Calculated properties

Task: estimate the PBE0-D3(BJ)//ωB97X-D3(BJ) result for the reaction TiClBr3(g) + e⁻ → TiBr3⁻(g) + Cl(g) (remark: not checked against measurements).
Answer: thermochemical threshold energy at 0 K 1.55 eV

Task: estimate the DFT-r2SCAN result for an H atom (neighbours Ga at 1.56 Å (which has 3 O), Zn at 2.23 Å (4 O); nearest O at 2.52 and 2.56 Å) at an O vacancy holding one H (charge +1; as H on metal; the missing O was bonded to 1 Ga and 2 Zn; nearest metals Ga at 1.5 Å, Zn at 2.0 Å, Zn at 2.6 Å, Ga at 2.9 Å and Ga at 2.9 Å) in amorphous phase of InGaZnO4 (3 K/ps quench) (remark: such values missed their lab check, which had only other elements; a learned potential made the glass; includes a lasting rearrangement of the glass).
Answer: quadrupole coupling C_Q of ²H 0.071 MHz and field-gradient asymmetry η 0.14

Task: estimate the DFT-r2SCAN result for an oxygen interstitial in TiAl3 (I4/mmm) (O at its preferred site, with 3 Al and 2 Ti in its coordination shell).
Answer: shortest O-Al distance 1.84 Å, shortest O-Ti distance 2.10 Å and distance of O from the nearest ideal Al site 1.59 Å

Task: estimate the HSE06 on r²SCAN+rVV10 geometries result for tetragonal (P42/nmc) Hf0.5Zr0.5O2 with Yb on 12.5% of the cation sites and compensating vacancies on 3.12% of the O sites (stress-free, one quasi-random Hf14Zr14Yb4O62 cell) (remark: not checked against measurements; 4f levels left out).
Answer: calculated band gap (counting any defect levels) 5.58 eV

Q: What does r²SCAN+rVV10 with HSE06 band edges give for boron-site lithium in h-BN (chemical potentials referenced to the elemental phases) (remark: not converged with the cell's size; not checked against measurements)?
A: The formation energy with Fermi level in mid gap is 6.35 eV and the most stable charge with Fermi level in mid gap is -1 e.

Q: What does DFT-r2SCAN give for an O vacancy near the interfaces of HfO2 over SiO2 on Si(001) (2.1 Å into the amorphous SiO2 from interface 2, the first interface of SiO2 with HfO2, at a site bonded to 2 Si, Fermi level at the VBM of Si, against O2 molecules) (remark: one site in one model; includes a wider rearrangement of the stack; not checked against measurements)?
A: The formation energy (charge +2) is 6.27 eV.

Q: What does B2GP-PLYP-D3(BJ)//ωB97X-D3(BJ) give for the reaction NbCl5(NH3)(g) + e⁻ → NbCl4(NH3)⁻(g) + Cl(g) (remark: not checked against measurements)?
A: The thermochemical threshold energy at 0 K is 0.89 eV.

Task: estimate the ωB97M-V//ωB97X-D3(BJ) result for the gas-phase electron-impact dissociative ionization e + SnCl(NH2)3 → Sn(NH2)3⁺ + Cl + 2e (remark: not checked against measurements; a structure keeps a stray imaginary mode).
Answer: thermochemical threshold energy at 0 K 10.50 eV